DFT results

[r²SCAN + dilute-defect thermodynamics with r²SCAN vibrations] Mo5Si3 (pentamolybdenum trisilicide) (I4/mcm, No. 140), Si-site vacancy, site of multiplicity 4 and symmetry 422 (remark: this method missed its lab check on diffusion in compounds): log10 of the equilibrium concentration per lattice site at 400 °C (stoichiometric crystal) = -11.9, log10 of the equilibrium concentration per lattice site at 400 °C (0.2 at.% excess Mo) = -7.9, log10 of the equilibrium concentration per lattice site at 400 °C (0.2 at.% excess Si) = -16.4
[PBEsol + dilute-defect thermodynamics with r²SCAN vibrations] Ni2Si (dinickel silicide) (Pnma, No. 62), antisite Ni on the Si sublattice (remark: not checked against measurements): log10 of the equilibrium concentration per lattice site at 400 °C (stoichiometric crystal) = -7.4, log10 of the equilibrium concentration per lattice site at 400 °C (0.2 at.% excess Ni) = -2.7, log10 of the equilibrium concentration per lattice site at 400 °C (0.2 at.% excess Si) = -20.6
[r²SCAN + dilute-defect thermodynamics with r²SCAN vibrations] W5Si3 (I4/mcm), interstitial W, in an open site, not as a dumbbell, lowest such form found (remark: not checked against measurements): log10 of the equilibrium concentration per lattice site at 400 °C (stoichiometric crystal) = -41.1, log10 of the equilibrium concentration per lattice site at 400 °C (0.2 at.% excess Si) = -43.4, log10 of the equilibrium concentration per lattice site at 400 °C (0.2 at.% excess W) = -40.2
[r²SCAN + dilute-defect thermodynamics with r²SCAN vibrations] AuAl (P21/m, No. 11), native Al interstitial, in an open site, not as a dumbbell, lowest such form found, cell with β = 92° (remark: not checked against measurements): log10 of the equilibrium concentration per lattice site at 400 °C (stoichiometric crystal) = -13.2, log10 of the equilibrium concentration per lattice site at 400 °C (0.2 at.% excess Al) = -11.4, log10 of the equilibrium concentration per lattice site at 400 °C (0.2 at.% excess Au) = -15.6
[r²SCAN + dilute-defect thermodynamics with r²SCAN vibrations] TiSi2 (titanium disilicide) (Cmcm, No. 63), Ti_Si–Si_i complex, lowest such form found (remark: not checked against measurements): log10 of the equilibrium concentration per lattice site at 400 °C (stoichiometric crystal) = -39.3, log10 of the equilibrium concentration per lattice site at 400 °C (0.2 at.% excess Si) = -43.6, log10 of the equilibrium concentration per lattice site at 400 °C (0.2 at.% excess Ti) = -30.9
[PBEsol + dilute-defect thermodynamics with r²SCAN vibrations] IrAl (Pm-3m, No. 221), native Al interstitial, Al-Al dumbbell on Al's site, oriented about ⟨01-1⟩ (remark: not checked against measurements; pairs of vacancies form at almost no cost in this crystal): log10 of the equilibrium concentration per lattice site at 400 °C (stoichiometric crystal) = -59.9, log10 of the equilibrium concentration per lattice site at 400 °C (0.2 at.% excess Al) = -59.2, log10 of the equilibrium concentration per lattice site at 400 °C (0.2 at.% excess Ir) = -60.6
[RPBE + dilute-defect thermodynamics with r²SCAN vibrations] LuSi (lutetium monosilicide) (Cmcm, No. 63), native Lu interstitial, in an open site, not as a dumbbell, lowest such form found (remark: not checked against measurements): log10 of the equilibrium concentration per lattice site at 400 °C (stoichiometric crystal) = -48.3, log10 of the equilibrium concentration per lattice site at 400 °C (0.2 at.% excess Lu) = -37.5, log10 of the equilibrium concentration per lattice site at 400 °C (0.2 at.% excess Si) = -55.2
[PBEsol + dilute-defect thermodynamics with r²SCAN vibrations] Al3Ti (titanium trialuminide) (I4/mmm, No. 139), native Al interstitial, Al-Al dumbbell on Al's site, oriented about ⟨001⟩, D022 structure (remark: not checked against measurements): log10 of the equilibrium concentration per lattice site at 400 °C (stoichiometric crystal) = -16.6, log10 of the equilibrium concentration per lattice site at 400 °C (0.2 at.% excess Al) = -15.0, log10 of the equilibrium concentration per lattice site at 400 °C (0.2 at.% excess Ti) = -18.3
[r²SCAN + dilute-defect thermodynamics with r²SCAN vibrations] Re2Al (I4/mmm, No. 139), native Re interstitial, in an open site, not as a dumbbell, lowest such form found (remark: not checked against measurements): log10 of the equilibrium concentration per lattice site at 400 °C (stoichiometric crystal) = -58.7, log10 of the equilibrium concentration per lattice site at 400 °C (0.2 at.% excess Al) = -61.2, log10 of the equilibrium concentration per lattice site at 400 °C (0.2 at.% excess Re) = -56.3
[RPBE + dilute-defect thermodynamics with r²SCAN vibrations] CaSi (Cmcm), Si on Ca's site (remark: not checked against measurements): log10 of the equilibrium concentration per lattice site at 400 °C (stoichiometric crystal) = -13.1, log10 of the equilibrium concentration per lattice site at 400 °C (0.2 at.% excess Ca) = -25.6, log10 of the equilibrium concentration per lattice site at 400 °C (0.2 at.% excess Si) = -2.7
[r²SCAN + dilute-defect thermodynamics with r²SCAN vibrations] Al8Mo3 (C2/m, No. 12), antisite Al on the Mo sublattice, site of multiplicity 4 and symmetry m, cell with β = 101° (remark: not checked against measurements; uses lower magnetic states in which it wasn't relaxed): log10 of the equilibrium concentration per lattice site at 400 °C (stoichiometric crystal) = -14.5, log10 of the equilibrium concentration per lattice site at 400 °C (0.2 at.% excess Al) = -2.7, log10 of the equilibrium concentration per lattice site at 400 °C (0.2 at.% excess Mo) = -25.3
[RPBE + dilute-defect thermodynamics with r²SCAN vibrations] HfSi (Pnma), Hf on Si's site (remark: not checked against measurements): log10 of the equilibrium concentration per lattice site at 400 °C (stoichiometric crystal) = -34.4, log10 of the equilibrium concentration per lattice site at 400 °C (0.2 at.% excess Hf) = -10.3, log10 of the equilibrium concentration per lattice site at 400 °C (0.2 at.% excess Si) = -51.3
[RPBE + dilute-defect thermodynamics with r²SCAN vibrations] Al3Li (Pm-3m, No. 221), antisite Al on the Li sublattice (remark: not checked against measurements): log10 of the equilibrium concentration per lattice site at 400 °C (stoichiometric crystal) = -2.1, log10 of the equilibrium concentration per lattice site at 400 °C (0.2 at.% excess Al) = -2.0, log10 of the equilibrium concentration per lattice site at 400 °C (0.2 at.% excess Li) = -2.1
[PBEsol + dilute-defect thermodynamics with r²SCAN vibrations] ZrSi2 (zirconium disilicide) (Cmcm, No. 63), antisite Si on the Zr sublattice (remark: not checked against measurements): log10 of the equilibrium concentration per lattice site at 400 °C (stoichiometric crystal) = -12.4, log10 of the equilibrium concentration per lattice site at 400 °C (0.2 at.% excess Si) = -2.8, log10 of the equilibrium concentration per lattice site at 400 °C (0.2 at.% excess Zr) = -33.2
[r²SCAN + dilute-defect thermodynamics with r²SCAN vibrations] Ti5Si3 (P63/mcm), interstitial Ti, in an open site, not as a dumbbell, lowest such form found (remark: not checked against measurements; uses lower magnetic states in which it wasn't relaxed): log10 of the equilibrium concentration per lattice site at 400 °C (stoichiometric crystal) = -21.4, log10 of the equilibrium concentration per lattice site at 400 °C (0.2 at.% excess Si) = -27.0, log10 of the equilibrium concentration per lattice site at 400 °C (0.2 at.% excess Ti) = -18.0
[PBEsol + dilute-defect thermodynamics with r²SCAN vibrations] PdSi (palladium monosilicide) (Pnma, No. 62), Pd-site vacancy (remark: the same calculation in r2SCAN missed its lab check on diffusion in compounds): log10 of the equilibrium concentration per lattice site at 400 °C (stoichiometric crystal) = -7.5, log10 of the equilibrium concentration per lattice site at 400 °C (0.2 at.% excess Pd) = -11.9, log10 of the equilibrium concentration per lattice site at 400 °C (0.2 at.% excess Si) = -3.4
[r²SCAN + dilute-defect thermodynamics with r²SCAN vibrations] Al2Y (Fd-3m, No. 227), Y_Al–Al_i complex, lowest such form found (remark: not checked against measurements): log10 of the equilibrium concentration per lattice site at 400 °C (stoichiometric crystal) = -33.4, log10 of the equilibrium concentration per lattice site at 400 °C (0.2 at.% excess Al) = -39.9, log10 of the equilibrium concentration per lattice site at 400 °C (0.2 at.% excess Y) = -26.3
[PBEsol + dilute-defect thermodynamics with r²SCAN vibrations] Mo (molybdenum) (Im-3m, No. 229), native Mo interstitial, Mo-Mo dumbbell on Mo's site, oriented about ⟨22-1⟩ (remark: not checked against measurements): log10 of the equilibrium concentration per lattice site at 400 °C = -51.2
[RPBE + dilute-defect thermodynamics with r²SCAN vibrations] Ta2Si (I4/mcm), interstitial Ta, in an open site, not as a dumbbell, lowest such form found (remark: not checked against measurements): log10 of the equilibrium concentration per lattice site at 400 °C (stoichiometric crystal) = -55.0, log10 of the equilibrium concentration per lattice site at 400 °C (0.2 at.% excess Si) = -59.7, log10 of the equilibrium concentration per lattice site at 400 °C (0.2 at.% excess Ta) = -48.4
[PBEsol + dilute-defect thermodynamics with r²SCAN vibrations] NbSi2 (niobium disilicide) (P6222, No. 180), native Nb interstitial, Nb-Si dumbbell on Si's site, oriented about ⟨2-12⟩ (remark: not checked against measurements): log10 of the equilibrium concentration per lattice site at 400 °C (stoichiometric crystal) = -41.1, log10 of the equilibrium concentration per lattice site at 400 °C (0.2 at.% excess Nb) = -27.4, log10 of the equilibrium concentration per lattice site at 400 °C (0.2 at.% excess Si) = -54.3
[RPBE + dilute-defect thermodynamics with r²SCAN vibrations] Al3Ni (Pnma), Al on Ni's site (remark: not checked against measurements): log10 of the equilibrium concentration per lattice site at 400 °C (stoichiometric crystal) = -10.3, log10 of the equilibrium concentration per lattice site at 400 °C (0.2 at.% excess Al) = -4.9, log10 of the equilibrium concentration per lattice site at 400 °C (0.2 at.% excess Ni) = -14.3
[PBEsol + dilute-defect thermodynamics with r²SCAN vibrations] Al3Zr (zirconium trialuminide) (Pm-3m, No. 221), antisite Al on the Zr sublattice (remark: not checked against measurements): log10 of the equilibrium concentration per lattice site at 400 °C (stoichiometric crystal) = -10.6, log10 of the equilibrium concentration per lattice site at 400 °C (0.2 at.% excess Al) = -6.2, log10 of the equilibrium concentration per lattice site at 400 °C (0.2 at.% excess Zr) = -14.2
[r²SCAN + dilute-defect thermodynamics with r²SCAN vibrations] Al3Ta (I4/mmm), Ta vacancy, D022 structure (remark: this method missed its lab check on diffusion in compounds): log10 of the equilibrium concentration per lattice site at 400 °C (stoichiometric crystal) = -10.0, log10 of the equilibrium concentration per lattice site at 400 °C (0.2 at.% excess Al) = -2.6, log10 of the equilibrium concentration per lattice site at 400 °C (0.2 at.% excess Ta) = -15.6
[r²SCAN + dilute-defect thermodynamics with r²SCAN vibrations] HfSi2 (Cmcm), Si on Hf's site (remark: not checked against measurements): log10 of the equilibrium concentration per lattice site at 400 °C (stoichiometric crystal) = -12.0, log10 of the equilibrium concentration per lattice site at 400 °C (0.2 at.% excess Hf) = -20.9, log10 of the equilibrium concentration per lattice site at 400 °C (0.2 at.% excess Si) = -7.5